zincblende zinc sulfide, point defect Y_Zn
functional: hybrid DFT (HSE06)
distance from the Y atom to its nearest neighbour, S (charge +1): 2.54 Å
displacement of the Y atom from the lattice site (charge +1): 0.09 Å